- Fe2Co3Ni3 in P4mm, #99, biaxially strained by +3% in the (110) plane: DFT (PBEsol) a-axis lattice constant 3.507 Å, length of lattice vector c 7.164 Å, theoretical density 8.765 g/cm³, mean nearest-neighbour distance 2.420 Å, shortest center-to-vertex distance in the Ni coordination polyhedron 2.420 Å, d_max from Ni to its first coordination shell 2.538 Å
- calcite-type nickel carbonate: DFT (PBE) (remark: not the ground state) a-axis lattice constant 4.635 Å, length of lattice vector c 14.86 Å, theoretical density 4.277 g/cm³, mean nearest-neighbour distance 1.454 Å [experimental value: a = 4.598, c = 14.723 Å (calcite type, 299 K, X-ray diffraction), density = 4.3886 g/cm³ (calcite type, 299 K, X-ray)]